Simulation summary

compound	space group	system	theory	electronic DOS in a window of about ±0.2 eV centered on the Fermi energy [states/eV per atom]
VMoNi8	No. 83	+1.6% uniaxial strain along [100]	vdW-DF-C09	1.170